First-principles data

Q: What does ωB97X-D3(BJ) give for the product complex of the gas-phase silylation Co(Me-amd)2 + Si2H6 → Co(Me-amd)(SiH3) + SiH3N(C(CH3)(NCH3))(CH3) (quartet; Me-amd: N,N'-dimethylacetamidinate)?
A: The Co-N distance (bond that the reaction breaks) is 2.10 Å, the Co-N Mayer bond order (bond that the reaction breaks) is 0.36, the Si-Si distance (bond that the reaction breaks) is 3.64 Å, the Si-Si Mayer bond order (bond that the reaction breaks) is 0.03, the Co-Si distance (bond that the reaction forms) is 2.42 Å and the Co-Si Mayer bond order (bond that the reaction forms) is 0.88.

Task: estimate the ωB97X-D3(BJ) result for gaseous Co(iPr-amd)2 (name: bis(N,N'-diisopropylacetamidinato)cobalt).
Answer: Co-N distance (center to ligand) 2.029 Å, smallest N-Co-N angle 66 degrees and largest N-Co-N angle 136 degrees